| Crystal | Case | Theory | Remark | Lowest segregation energy relative to the same kind of site in bulk CoSi<sub>2</sub> (negative if bound) [eV] |
|---|---|---|---|---|
| W substituting for Co at the Σ5 (310)[001] symmetric tilt grain boundary in fluorite CoSi2 | 1.12 solute atoms per nm² | RPBE | not checked against measurements; a lower structure may exist; a lower, rearranged form isn't counted | -1.99 |